At the DD-r2SCANH level, chalcopyrite BeCN2 in I-42d shows a computed energy band gap of 6.00 eV. At the r2SCAN+rVV10 level, nickel copper zinc germanide (Ni$_2$Cu$_2$Zn$_3$Ge) in Pn-3m shows a shear elastic modulus of 44 GPa and a Young's modulus E of 122 GPa. At the r2SCAN+rVV10 level, platinum arsenide (Pt$_{21}$As$_8$) in Fm-3m shows a net magnetization of 0.00 Bohr magnetons per atom. According to HSE06, K2LaTh5O11N in P21/m has a computed energy band gap of 4.06 eV. According to r²SCAN, a Bi$_3$Ca$_2$Sr$_2$K$_3$F$_{20}$(113) slab in Amm2 has an E$_{surf}$ of 0.39 J m⁻². According to r²SCAN, a MoYLu$_3$La$_2$Sb$_2$(0001) slab in P-6m2 has an E$_{surf}$ of 1.13 J m⁻². At the r²SCAN level, uranium zirconium carbide (U$_3$Zr$_2$C$_5$) in C2/m (NSP calculation) shows a mean atomic volume of 14.3 Å³ per atom. According to r²SCAN, the (001) facet of cesium scandium zirconium telluride (CsSc$_2$ZrTe$_2$) in P4/mmm has a vacuum work function of 1.89 eV. According to r²SCAN, Zr$_2$B$_3$H in R-3m has an E$_{form}$ of -0.95 eV/atom. According to r²SCAN, the Mg-Pd-Ag compound Mg$_2$PdAg in Fm-3m has a mean atomic volume of 16.8 Å³ per atom. According to r2SCAN+rVV10, barium lutetium hafnium sulfide (BaLu$_2$Hf$_4$S$_{12}$) in Cmcm has a calculated density of 5.52 g/cc, an E$_{compound}$ − E$_{competing}$ phases of 17 meV/atom and an E$_{coh}$ of 5.98 eV/atom. At the r²SCAN level, YAlB$_2$O$_6$ in R-3 shows a net magnetization of 0.00 Bohr magnetons per atom.